{"compound": "antipolar orthorhombic (Pbca) Hf0.5Zr0.5O2 with N on 1.56% of the anion sites and F on 1.56% of the anion sites", "system": "0 GPa, Hf16Zr16O62NF quasirandom supercell, single configuration", "method": "r²SCAN+rVV10", "Q_Bader(Hf), mean [e]": 2.73, "Q_Bader(Zr), mean [e]": 2.68, "Q_Bader(O), mean [e]": -1.36, "Q_Bader(F), mean [e]": -0.82, "Q_Bader(N), mean [e]": -1.69}
{"compound": "t-HfO2 (space group P42/nmc) with 6.25% of the anion sites occupied by S", "system": "Hf32O60S4 cell at its equilibrium lattice parameters", "method": "r²SCAN+rVV10", "remark": "the tetragonal cell is distorted, and is tetragonal only on average", "Q_Bader(Hf), mean [e]": 2.70, "Q_Bader(O), mean [e]": -1.36, "Q_Bader(S), mean [e]": -1.17}